| compound | system | theory | remark | quadrupole coupling C_Q of ⁷¹Ga [MHz] | field-gradient asymmetry η |
|---|---|---|---|---|---|
| low-density non-crystalline InGaZnO4 (mass density 5.53 g/cm³) | Ga atom (bonded to 4 O at 1.83 to 1.85 Å), quenched structure 3, no defects | DFT-r2SCAN | such values missed their lab check; a learned potential made the glass | -7.4 | 0.57 |